amorphous Si3N4 with 4.3 NH2 and 4.3 NH per nm², reaction N-H* + Ru(C6H6)(chd) → N-Ru(C6H6)(chd·H)* (Ru(C6H6)(chd) = (benzene)(1,3-cyclohexadiene)ruthenium) at a full inhibitor layer of acetic acid (bound by AcOH + NH2* → C2H3O2* + NH3; 4.3 per nm²), 1.16 nm² cell
functional: HSE06-D3(BJ)//r²SCAN+rVV10
remark: not checked against measurements; a spectator ligand has slipped on or left its metal; its edge-sharing tetrahedra may be unusually reactive; one patch of a glass that a learned potential made; the slab has a lower form
apparent activation energy relative to the separated reactants: 1.49 eV
surface reaction barrier starting from the adsorbed state: 2.34 eV
shift of the transition-state energy by the inhibitor, inhibited less uninhibited surface, each at its best site: 0.54 eV
ΔE_rxn (separated reactants → adsorbed products): 0.94 eV

the gas-phase reaction Zr(N(CH3)2)4 + HOSiH2OSiH2OH → Zr(OSiH2OSiH2OH)(N(CH3)2)3 + HN(CH3)2, path: proton relay through the neighboring OH; second reactant: a molecular model of a pair of neighbouring silanols; surface modeled: silica
functional: ωB97X-D3(BJ)
ΔS‡(298 K, 1 bar) relative to separated reactants on the singlet surface: -243.6 J/(mol K)
ZPVE term in the enthalpy barrier for the singlet channel with respect to infinitely separated reactants: 6.4 kJ/mol